Computed values

Task: estimate the r2SCAN+rVV10 result for the etch step (*O)2Si(CH3)2 + HF(g) + NH3(g) → (*O)2SiF(CH3) + CH4(g) + NH3(g) (HF replacing CH3, with NH3 as the proton's relay) on amorphous SiO2 slab with 4.1 Si-bound CH3 groups per nm² of surface (attack on the 1.84 Å bond of the Si with pre-reaction bonds to O (1.64, 1.65 Å) and C (1.84, 1.85 Å), in a cell of 1.45 nm²) (remark: one patch of a glass that a learned potential made; one site of one small amorphous model).
Answer: ΔZPE‡ (relative to the adsorbed state) -0.03 eV, transition-state ZPVE relative to that of the separated reactants 0.13 eV and zero-point energy correction to the co-adsorption energy of the two reactant molecules 0.16 eV

Q: What does r²SCAN give for interstitial H near the interface of amorphous HfO2 on amorphous SiO2 (4.0 Å into the amorphous SiO2 from interface 2, bonded to 1 O at charge +1, bonded to 1 Si at charge -1, Fermi level at the VBM of amorphous HfO2, against H2 molecules) (remark: one site in one model; its depth differs with its charge; not checked against measurements)?
A: The E^f (q = +1) is -1.57 eV.

Task: estimate the transition-state theory on rev-vdW-DF2//r2SCAN+rVV10 result for the reaction N-Si(SiCl3)Cl2* + NH3 → N-Si(SiCl3)Cl(NH2)* + HCl (co-reactant's ligand exchange; following N-H* + Si2Cl6 → N-Si(SiCl3)Cl2* + HCl; the grafted Si is bonded to one NH of the surface; SiCl3 = trichlorosilyl) on β-Si3N4(0001) with 6.0 NH2 and 6.0 NH per nm² (1.50 nm² cell) (remark: r2SCAN+rVV10 missed its lab check on barriers; the products lie above the transition state; the saddle may be that of another motion).
Answer: log10 k (s⁻¹) for barrier crossing from the adsorbed state, 300 °C 8.9 and log10 k (s⁻¹) for barrier crossing from the adsorbed state, 400 °C 9.7

Q: What does GGA-PBEsol give for Ca-substituted rocksalt MgO (4 Ca_Mg per 16-f.u. cell) (constant-strain, single-domain values at 0 K for one stress-free quasirandom P1 structure, pseudocubic axes ordered a ≤ b ≤ c) (remark: the same calculation in r2SCAN+rVV10 missed its lab check; r2SCAN+rVV10 misses the rise in permittivity seen in real (Be,Mg)O films)?
A: The average static dielectric constant is 14.9, the ε_s along a is 13.8, the b-axis static dielectric constant is 14.6 and the static dielectric constant along c is 16.3.